formula, symmetry, method, intraband plasma frequency [eV], square root of the mean-square Fermi velocity [×10⁵ m/s], interconnect figure of merit ρλ [×10⁻¹⁶ Ω m²], smallest principal plasma frequency [eV], largest principal plasma frequency [eV], product of bulk resistivity and mean free path (ρ0λ) along the optimal axis [×10⁻¹⁶ Ω m²]
MgPd4Ti2Zn, R-3m, DFT-r2SCAN, 4.40, 3.99, 10.6, 4.39, 4.40, 10.5
Nb2PdPt9, P4/mmm, DFT-r2SCAN, 3.49, 3.60, 17.0, 2.32, 3.95, 13.9
Ti2Pt9Al, P4/mmm, DFT-r2SCAN, 2.92, 3.72, 23.8, 2.83, 2.96, 23.5
Y3PdSn3Ge2, P-62m, DFT-r2SCAN, 3.77, 4.83, 18.3, 2.79, 4.18, 15.3